DFT results

## monoclinic Ba4NaCuO6 (C2/m, monoclinic)
DFT-r2SCAN results
remark: doubtful: the cell and its end members may not have kept one structure
mixing energy relative to Ba2NaO3 and Ba2CuO3 in the Immm structure: -135.8 meV per atom